With MGGAC, we obtain for a (110)-oriented film of Ti₃Fe₂Pd (thickness t ≈ 8 Å (ordered-cell indices), Ru substitution at the outermost Fe sites) a computed band-gap energy of 0.0 eV.
Calculations on the (001) surface of HfCoSi2 in Cmcm (3.9 Å film) with DFT-PBEsol yield a computed band-gap energy of 0.0 eV.
Calculations on UAsTe in P4/nmm with DFT-PBEsol yield a computed band-gap energy of 0.0 eV. When UAsTe (UGeTe type, I4/mmm) is measured, the band gap is 0 eV (metallic, no gap).
With DFT-HSE06, we obtain for monoclinic Na₂Lu₂S₃O in C2, No. 5 (remark: doubtful: the cell's symmetry or starting geometry may have kept it from a lower structure) a computed band-gap energy of 3.5 eV.
With DFT-HSE06, we obtain for a (001)-oriented surface of cubic PdIn in P2₁3, No. 198 (7.8 Å thick) a computed band-gap energy of 0.0 eV. Measurements on bulk PdIn (B2, Pm-3m) find a band gap of 0 eV (a metal, no gap).
Calculations on CsCl-type RhAl with DFT-HSE06 yield a computed band-gap energy of 0.0 eV.
With N12-SX, we obtain for tetragonal Cs₂HgF₄ in I4/mmm, No. 139 a computed band-gap energy of 3.6 eV.
Calculations on MnNiZn4Cd2 in P4/mmm with DFT-r2SCAN yield a computed band-gap energy of 0.0 eV.